Simulation summary

| Compound | Functional | Remark | Result |
|---|---|---|---|
| monoclinic Ag2SiS3(001) with a cubic RuGe(100) overlayer | r2SCAN+rVV10 with HSE06 band edges | - | E_v(RuGe) - E_v(Ag2SiS3) 1.06 eV; E_c(RuGe) - E_c(Ag2SiS3) -0.897 eV |
| hexagonal MoTe2(0001) with a rhombohedral RbLuS2(10-11) overlayer, coincidence cell 2 | r2SCAN+rVV10 with HSE06 band edges | - | E_v(RbLuS2) - E_v(MoTe2) -0.411 eV; E_c(RbLuS2) - E_c(MoTe2) 1.61 eV |
| P63mc InN(10-10) on P-3m1 Sm2O2S(0001) | r2SCAN+rVV10 with HSE06 band edges | 4f levels left out | E_v(InN) - E_v(Sm2O2S) 0.726 eV; E_c(InN) - E_c(Sm2O2S) -2.52 eV |
| rhombohedral BaGeF6(11-20) with a trigonal PtS2(0001) overlayer | r2SCAN+rVV10 with HSE06 band edges | - | E_v(PtS2) - E_v(BaGeF6) 4.66 eV; E_c(PtS2) - E_c(BaGeF6) -2.69 eV |
| orthorhombic Ca3GeO(110) with a hexagonal MoSe2(0001) overlayer | r2SCAN+rVV10 with HSE06 band edges | - | E_v(MoSe2) - E_v(Ca3GeO) -1.22 eV; E_c(MoSe2) - E_c(Ca3GeO) -0.430 eV |
| P63mc CdSe(10-10) on P4/nbm BaAl2Te4(100) | r2SCAN+rVV10 with HSE06 band edges | - | E_v(CdSe) - E_v(BaAl2Te4) -0.0625 eV; E_c(CdSe) - E_c(BaAl2Te4) -0.617 eV |
| cubic LaP(100) with a monoclinic BiSe2(10-1) overlayer | r2SCAN+rVV10 with HSE06 band edges | - | E_v(BiSe2) - E_v(LaP) -0.771 eV; E_c(BiSe2) - E_c(LaP) 0.0985 eV |
| tetragonal PbTiO3(100) with a cubic SrO(100) overlayer | r2SCAN+rVV10 with HSE06 band edges | - | E_v(SrO) - E_v(PbTiO3) -0.587 eV; E_c(SrO) - E_c(PbTiO3) 1.33 eV |
| 4H SiC(0001)A with a trigonal Hf2N2S(0001) overlayer | r2SCAN+rVV10 with HSE06 band edges | - | E_v(Hf2N2S) - E_v(SiC) 0.611 eV; E_c(Hf2N2S) - E_c(SiC) -0.781 eV |
| R-3c NdAlO3(11-20) on Pm-3m SrTiO3(110), fit 2 | r2SCAN+rVV10 with HSE06 band edges | 4f levels left out | E_v(NdAlO3) - E_v(SrTiO3) -0.173 eV; E_c(NdAlO3) - E_c(SrTiO3) 2.17 eV |
| Amm2 BaTiO3(100) on Fm-3m MgS(100) | r2SCAN+rVV10 with HSE06 band edges | - | E_v(BaTiO3) - E_v(MgS) -1.68 eV; E_c(BaTiO3) - E_c(MgS) -2.00 eV |
| orthorhombic P(010) with a cubic BaS(100) overlayer | r2SCAN+rVV10 with HSE06 band edges | - | E_v(BaS) - E_v(P) -0.825 eV; E_c(BaS) - E_c(P) 1.85 eV |
| rhombohedral Sb2Te3(0001) with a hexagonal LaSeF(0001) overlayer | r2SCAN+rVV10 with HSE06 band edges | - | E_v(LaSeF) - E_v(Sb2Te3) 0.331 eV; E_c(LaSeF) - E_c(Sb2Te3) 2.57 eV |
| P63/mmc GaS(0001) on R-3c AlF3(0001) | r2SCAN+rVV10 with HSE06 band edges | - | E_v(GaS) - E_v(AlF3) 8.36 eV; E_c(GaS) - E_c(AlF3) -0.111 eV |
| cubic InP(110) with a cubic ZrO2(110) overlayer | r2SCAN+rVV10 with HSE06 band edges | - | E_v(ZrO2) - E_v(InP) -2.57 eV; E_c(ZrO2) - E_c(InP) 1.04 eV |
| R-3c Al2O3(01-12) on I4/mmm Ba2HfS4(001) | r2SCAN+rVV10 with HSE06 band edges | - | E_v(Al2O3) - E_v(Ba2HfS4) -2.17 eV; E_c(Al2O3) - E_c(Ba2HfS4) 4.41 eV |
| Pnma SrV2O6(100) on Fm-3m SrF2(111), fit 2 | r2SCAN+rVV10 with HSE06 band edges | - | E_v(SrV2O6) - E_v(SrF2) -0.599 eV; E_c(SrV2O6) - E_c(SrF2) -5.46 eV |
| P-3m1 MgI2(0001) on I4/mmm La2O2Te(101) | r2SCAN+rVV10 with HSE06 band edges | - | E_v(MgI2) - E_v(La2O2Te) -3.46 eV; E_c(MgI2) - E_c(La2O2Te) -1.94 eV |
| hexagonal Li3P(0001) with a Ruddlesden-Popper Ba2ZrS4(001) overlayer | r2SCAN+rVV10 with HSE06 band edges | - | E_v(Ba2ZrS4) - E_v(Li3P) -1.44 eV; E_c(Ba2ZrS4) - E_c(Li3P) -1.36 eV |
| P3121 BaZnO2(10-10) on P42/m La2Pd2O5(100) | r2SCAN+rVV10 with HSE06 band edges | - | E_v(BaZnO2) - E_v(La2Pd2O5) -0.645 eV; E_c(BaZnO2) - E_c(La2Pd2O5) 0.474 eV |
| InSe(0001) (P63/mmc) with a tetragonal AlInAs2(100) [zincblende (110)] overlayer | r2SCAN+rVV10 with HSE06 band edges | - | E_v(AlInAs2) - E_v(InSe) 0.470 eV; E_c(AlInAs2) - E_c(InSe) 0.746 eV |
| cubic CaSe(100) with a zinc-blende ZnTe(110) overlayer | r2SCAN+rVV10 with HSE06 band edges | - | E_v(ZnTe) - E_v(CaSe) 0.600 eV; E_c(ZnTe) - E_c(CaSe) -0.213 eV |
| rhombohedral Ga2O3(0001) with a hexagonal AgCoO2(0001) overlayer | r2SCAN+rVV10 with HSE06 band edges | - | E_v(AgCoO2) - E_v(Ga2O3) 2.48 eV; E_c(AgCoO2) - E_c(Ga2O3) 0.639 eV |
| Pmn21 Cu2CdSiS4(010) on P-6m2 GaSe(0001) | r2SCAN+rVV10 with HSE06 band edges | - | E_v(Cu2CdSiS4) - E_v(GaSe) -0.286 eV; E_c(Cu2CdSiS4) - E_c(GaSe) 0.291 eV |